{"compound": "amorphous HfO2 with 6.7 F per nm²", "system": "F atom (bonded to 2 Hf of the surface) of reacted F2 (split into 2 × F (on Hf)), coverage 0.84 per nm²", "method": "PBEsol ΔSCF on r²SCAN+rVV10 geometries", "remark": "not checked against measurements; one small patch, and a learned potential made the glass; the surface is metastable, as it has a lower form; other products may be lower", "core-level F 1s binding-energy shift (relative to F bonded to F in gaseous F2) [eV]": -6.76}